Y4TeSe2 (R-3m) was studied in r2SCAN, where its formation energy equals -1.6 eV per atom.
Sc3As2Se (Immm) was studied in PBEsol (remark: without LO-TO splitting), where its highest zone-center phonon equals 262 cm⁻¹.
Within r2SCAN, the (110) surface plane of TiAuCuIn (F4̄3m, #216) (9.0 Å slab) is found to have a work function of 4.6 eV.
Within HSE06, Ti₅Co₂ (C2/c, #15) (remark: doubtful: the average over energy may be far from the value at the Fermi level itself, and can even change the other way) is found to have a density of states within about 0.4 eV of the Fermi level of 0.423 states/eV per atom.
As_{Ti} in AlB2-type titanium diboride (P6/mmm, #191) (site fraction 1/8) was studied in r2SCAN, where its density of states within about 0.4 eV of the Fermi level equals 0.156 states/eV per atom.
The (001) surface plane of Rh₈Sn (I4/mmm, #139) (7.7 Å slab) was studied in HSE06, where its calculated band gap equals 0.0 eV.
Within LDA, the (100) surface plane of Y₃Fe₂B₂N₃ (I4/mmm, #139) (3.4 Å slab) is found to have a magnetic moment of 0.4 μB per atom.
WCo₈ (I4/mmm, #139) was studied in PBEsol, where its elastic constant C13 equals 210.4 GPa, its elastic constant C33 equals 359.7 GPa, its elastic constant C44 equals 180.8 GPa, its largest spin moment on one atom equals 1.287 μB, its Poisson's ratio (Hill average) equals 0.290 and its longitudinal speed of sound in a polycrystal equals 6.154 km/s.